Simulation summary

Task: estimate the HSE06 ΔSCF on r²SCAN+rVV10 geometries result for a surface Hf atom (bonded to 3 O and 4 F, and to O of the adsorbate; 2.1 Å below the adsorbate-free surface's top heavy atom) beside intact adsorbed CoCp(CO)2 on HfO2(-111) (monoclinic, fluorinated, F coverage 18.3 nm⁻²) (at a coverage of 0.76/nm²) (remark: its lab check passed, but had no case like this; the surface is metastable, as it has a lower form; a bond of the surface opens; less sure, as electrons probably drifted into a level that the hole pulls down; less sure for a transition metal in a compound).
Answer: ΔEB(Hf 4f7/2) relative to the substrate line 0.75 eV